First-principles data

Gd-doped, O-deficient tetragonal ZrO₂ (P42/nmc) with Gd on 12.5% of cation sites and compensating vacancies on 3.12% of O sites, clamped to the polar phase's (001) plane at +2% biaxial strain, in its own lowest orientation, one quasi-random Zr28Gd4O62 cell; HSE06 on r2SCAN+rVV10 geometries (remark: not checked against measurements; a more distorted form of the stress-free polar phase is lower; the tetragonal cell is distorted, and is tetragonal only on average; 4f levels left out); highest filled level relative to the polar Pca21 film's (aligned at the anions): -0.03 eV; lowest empty level relative to the polar Pca21 film's (aligned at the anions): 0.39 eV
Gd-doped, O-deficient tetragonal Hf₀.₅Zr₀.₅O₂ (P42/nmc) with Gd on 12.5% of cation sites and compensating vacancies on 3.12% of O sites, clamped to the polar phase's (001) plane at 0% biaxial strain, in its own lowest orientation, one quasi-random Hf14Zr14Gd4O62 cell; HSE06 on r2SCAN+rVV10 geometries (remark: not checked against measurements; the tetragonal cell is distorted, and is tetragonal only on average; 4f levels left out); highest filled level relative to the polar Pca21 film's (aligned at the anions): 0.02 eV; lowest empty level relative to the polar Pca21 film's (aligned at the anions): 0.20 eV
Mg-doped, O-deficient tetragonal HfO₂ (P42/nmc) with Mg on 6.25% of cation sites and compensating vacancies on 3.12% of O sites, clamped to the polar phase's (001) plane at -2% biaxial strain, in its own lowest orientation, one quasi-random Hf30Mg2O62 cell; HSE06 on r2SCAN+rVV10 geometries (remark: not checked against measurements; the tetragonal cell is distorted, and is tetragonal only on average); highest filled level relative to the polar Pca21 film's (aligned at the anions): -0.11 eV; lowest empty level relative to the polar Pca21 film's (aligned at the anions): 0.34 eV
P21/c monoclinic phase of HfO₂ with Y dopants on 6.25% of cation sites and Nb co-dopants on 6.25%, clamped to the polar phase's (001) plane at +2% biaxial strain, in its own lowest orientation, one quasi-random Hf28Y2Nb2O64 cell; HSE06 on r2SCAN+rVV10 geometries (remark: not checked against measurements); highest filled level relative to the polar Pca21 film's (aligned at the anions): 0.08 eV; lowest empty level relative to the polar Pca21 film's (aligned at the anions): -0.08 eV
Lu-doped, O-deficient tetragonal Hf₀.₅Zr₀.₅O₂ (P42/nmc) with Lu on 6.25% of cation sites and compensating vacancies on 1.56% of O sites, clamped to the polar phase's (111) plane at +2% biaxial strain, in its own lowest orientation, one quasi-random Hf15Zr15Lu2O63 cell; HSE06 on r2SCAN+rVV10 geometries (remark: not checked against measurements; the tetragonal cell is distorted, and is tetragonal only on average); highest filled level relative to the polar Pca21 film's (aligned at the anions): -0.02 eV; lowest empty level relative to the polar Pca21 film's (aligned at the anions): 0.61 eV
La/Ta co-doped tetragonal HfO₂ (P42/nmc) with 6.25% La and 6.25% Ta on the cation sites, clamped to the polar phase's (001) plane at 0% biaxial strain, in its own lowest orientation, one quasi-random Hf28La2Ta2O64 cell; HSE06 on r2SCAN+rVV10 geometries (remark: not checked against measurements; the tetragonal cell is distorted, and is tetragonal only on average); highest filled level relative to the polar Pca21 film's (aligned at the anions): -0.01 eV; lowest empty level relative to the polar Pca21 film's (aligned at the anions): 0.26 eV